First-principles data

trigonal AgSnSb in P3m1, no. 156
functional: GGA-PBEsol
B_0: 67 GPa

CaAuCu in Imm2
functional: HSE
B_0: 62 GPa

orthorhombic La2PtAu in Amm2, no. 38
functional: PET-MAD-S 1.6 (machine-learned potential)
B_0: 70 GPa

orthorhombic WMo2Al in Ama2, no. 40
functional: GGA-PBEsol
B_0: 248 GPa

Ta2RhAl3 in P63/mmc
functional: SevenNet-l3i5 (machine-learned potential)
B_0: 164 GPa

tetragonal Cu3AsS4 in I-42m, no. 121
functional: GGA-PBEsol
B_0: 85 GPa

hexagonal CsNaTe in P-6m2, no. 187
functional: HSE
B_0: 14 GPa

InSiS3 in C2/m
functional: HSE06+D3(BJ)
B_0: 38 GPa